* K2RbAsO4 in I-42m: r2SCAN + spin-orbit coupling spin-orbit-induced spin splitting in the valence band 0.00 meV, spin-orbit-induced spin splitting in the conduction band 0.00 meV